First-principles data

A neutral missing niobium atom (site 1 of 5) in tetragonal Nb₁₄WFe (P4/mmm) (32-atom cell, from the pure elements) was studied in HSE06 (remark: doubtful: it includes the strain energy of another functional's geometry), where its formation energy equals 3.17 eV.
A neutral missing phosphorus atom (site 4 of 5) in monoclinic Ga₅Al₂P₅As₂ (Cm) (28-atom cell, from the pure elements) was studied in MACE-MPA-0+D3(BJ) (machine-learned potential), where its formation energy equals 3.07 eV.